DFT results

Within r²SCAN, Ta4Au [I4/m] (-1% biaxial strain in the (110) plane) is found to have a minimum optical phonon frequency ω_min at the Γ point (imaginary modes negative) of 100.5 cm-1.

Within GGA-PBEsol, PSc4Se3 [Pm-3m] (remark: without LO-TO splitting) is found to have a highest optical phonon frequency at Γ of 294 cm-1.

Sn5SrTe6 [C2/m] was studied in GGA-PBEsol, where its bulk modulus B equals 44 GPa.

BeCdHgTe3 [Imm2] was studied in LMBJ, where its calculated lowest direct band-gap energy E_dir equals 1.339 eV.

Ba2PbSe4Sr [P2/m] was studied in GGA-PBEsol, where its bulk modulus B equals 44 GPa.

Within r²SCAN, Be3MgSeTe3 [R3m] (-2.4% uniaxial strain along [0001]) is found to have a minimum optical phonon frequency ω_min at the Γ point (imaginary modes negative) of 37.23 cm-1.

Within HSE, AlCo2Ga [P4/mmm] (remark: doubtful: it includes the strain energy of another functional's geometry) is found to have an enthalpy of formation of -0.26 eV atom⁻¹.

Within HSE, FeO4Ta [I-4m2] is found to have a distance from Ta to its farthest first-shell neighbor of 1.983 Å.

Within DFT-LDA, AsP3Zr8 [I4mm] is found to have a density of states N(E) averaged over approximately EF ± 0.4 eV of 0.604 states/eV per atom.

Hg2Mg2Se3Te [R3m] (on the lattice of Cd2Hg2Se3Te) was studied in PET-OMAD-S (machine-learned potential), where its minimum optical phonon frequency ω_min at the Γ point (imaginary modes negative) equals 19.02 cm-1.

Within r2SCAN-L, GeNi2Ru2Si3Sr2 [C2] (+1.5% biaxial strain in the (001) plane) is found to have an average volume per atom of 18.2 Å3/atom.

CdMg2Te4Zn [Amm2] was studied in GGA-PBEsol, where its bulk modulus B equals 40 GPa.

CoMn2Sn [F-43m] (-2% biaxial strain in the (111) plane) was studied in GGA-PBEsol (remark: doubtful), where its density of states N(E) averaged over approximately EF ± 0.2 eV equals 0.993 states/eV per atom, its mean Fermi speed equals 1.060 10⁵ m/s, its electron spin polarization in an energy window around EF equals 88.77 %, its largest local spin magnetic moment μ_spin equals 2.862 μ_B, its total energy per atom referenced to zero strain equals 10.88 meV per atom and its average in-plane stress (σxx + σyy)/2 (tensile > 0) equals -7.230 GPa.

AgGaZr4 [I422] (-2.4% uniaxial strain along [100]) was studied in MACE-MPA-0 (machine-learned potential), where its minimum optical phonon frequency ω_min at the Γ point (imaginary modes negative) equals 52.96 cm-1.

Within GGA-PBEsol, CdSeSnTe [R3m] (remark: without LO-TO splitting) is found to have a highest optical phonon frequency at Γ of 180 cm-1.

HgO [P3221] was studied in rev-vdW-DF2, where its basal-plane (⊥ c) lattice thermal conductivity at T = 300 K equals 1.211 W/m·K.